AM05 predicts that Na3MnH6 (R-3) has a calculated E_g of 0.00 eV.

GGA-PBEsol gives FeAsSiO (P4mm) (remark: not the ground state) a frequency of the lowest Γ-point optical mode (negative values denote imaginary frequencies) of 42.21 cm-1.

DD-r2SCANH predicts that ordered SrS0.2Se0.8 (I4/mmm) has a calculated E_g of 3.89 eV.

HSE gives NiCuSb2 (P-3m1) (+2% biaxial strain in the (11-20) plane, other dimensions held) a calculated E_g of 0.00 eV.

r2SCAN+rVV10 gives ordered Ta0.5Nb0.5Cr2C2N (Imm2) (remark: doubtful: it includes the strain energy of another functional's geometry) an alloy formation enthalpy from the Amm2 parent compounds NbCr2C2N and TaCr2C2N of 0.282 meV/atom.

r2SCAN+D3(BJ) predicts that PoAl2S4 (I4/m) has a direction-averaged optical dielectric constant of 5.863, a directionally averaged long-wavelength refractive index of 2.421 and an extraordinary minus ordinary refractive index of -0.453.

PET-OMat-S (machine-learned potential) predicts that KAuC2 (P42/mmc) (biaxially strained by -2.4% in the (001) plane) has a V/N of 25.8 Å^3/atom.

r²SCAN predicts that Ca2SnO4 (Pbam) (9 GPa) (remark: without LO-TO splitting) has a highest-frequency Γ mode without LO–TO splitting of 657 cm-1.

MACE-MPA-0 (machine-learned potential) predicts that Ti2V3Pd (R-3m) (at the lattice parameters of Ti2V3Ni) (remark: without LO-TO splitting) has a highest-frequency Γ mode without LO–TO splitting of 313 cm-1.

r²SCAN predicts that ordered ZrRhAs0.5P0.5 (P-4m2) has a static dielectric constant ε_0 of 21.1.

PET-OMat-S (machine-learned potential) predicts that MnTiF6 (R-3) (remark: without LO-TO splitting) has a highest-frequency Γ mode without LO–TO splitting of 616 cm-1.

HSE06+BSE gives CsHO (Cmc21) (at the lattice parameters of FrHO) an E_b (lowest direct exciton) of 0.727 eV, a lowest dipole-allowed exciton energy of 4.495 eV and a refractive index at 589 nm including excitonic effects of 1.761.

When ZnO (phase not stated) is measured, the band gap is 3.37 eV (direct, bulk, approximate). GGA-PBEsol gives B1 ZnO a calculated E_g of 0.90 eV.

HSE gives Cs4IrO4 (C2/m) a net magnetic moment μ of 0.33 μ_B/atom.

In experiments on Cu2O (cuprite, Pn-3m), the formation enthalpy is -168.6 kJ/mol (298 K). GGA-PBEsol predicts that Cu2O (P43212) has a formation energy per atom of -0.23 eV atom⁻¹.

OFR2 gives Na2LaBiTe2S2 (P2/m) a V/N of 28.9 Å^3/atom.

r2SCAN+SOC gives LiNaGeF6 (P312) an electron effective mass m* of 0.70 m₀.

r²SCAN gives RuPtGa2 (Fm-3m) an average DOS within approximately ±0.2 eV of the Fermi level of 0.377 states/eV per atom, a direction-averaged Drude plasma frequency of 5.100 eV and a direction-averaged ρλ of 15.16 10⁻¹⁶ Ω m².

PBEsol+SOC predicts that CoNi3Pt2 (P3m1) has an average DOS within approximately ±0.2 eV of the Fermi level of 1.436 states/eV per atom, a maximum atom-resolved spin moment of 1.789 μB and a max. abs. orbital moment on a single atom of 0.104 μB.

In the lab, unstrained CdSnO3 (ilmenite, R-3) shows a band gap of 3.07 eV. GW (G₀W₀@PBE) gives ilmenite CdSnO3 (R-3) (+1.5% uniaxial strain along [11-20]) a calculated E_g^dir of 2.336 eV.

vdW-DF-cx gives Li2BaO2 (P-3m1) a V/N of 14.1 Å^3/atom.

N12 gives Cd3HgS2Te2 (P3m1) an incompressibility of 45 GPa.

GGA-PBEsol gives ordered In0.75Al0.25As (P-43m) a formation energy per atom of -0.25 eV atom⁻¹.

PET-OMat-S (machine-learned potential) predicts that InAu2Sb (R-3m) (remark: doubtful: it relaxed to a cell whose proportions differ from the given one's by over 8%) has a frequency of the lowest Γ-point optical mode (negative values denote imaginary frequencies) of 72.16 cm-1.

HSE06+D3(BJ) gives BiAlO3 (R-3) (at the lattice parameters of BiGaO3) a frequency of the lowest Γ-point optical mode (negative values denote imaginary frequencies) of 110.4 cm-1.

PBEsol+DMFT predicts that NaFeO3 (R-3) has a largest screened d-shell local moment in the paramagnetic phase of 2.786 μB and a largest instantaneous d-shell magnetic moment of 3.063 μB.

r²SCAN predicts that Cu2HgGeS2Se2 (C2) has a formation energy per atom of -0.35 eV atom⁻¹.

HSE predicts that ordered AgInSe0.5S0.5Te (P1) has a formation energy per atom of -0.47 eV atom⁻¹.

GGA-PBEsol gives KNaCdTe2 (I-4m2) a formation energy per atom of -0.73 eV atom⁻¹.

revTPSS predicts that Ta2SiC (P63/mmc) has an average DOS within approximately ±0.2 eV of the Fermi level of 0.324 states/eV per atom.

DFT-LDA predicts that ordered Mg0.2Zn0.8Se0.6Te0.4 (R3m) (biaxially strained by +2% in the (0001) plane) has a V/N of 25.6 Å^3/atom.

MACE-MPA-0 (machine-learned potential) predicts that LaBiO2Se (P21/m) has a formation energy per atom of -2.14 eV atom⁻¹.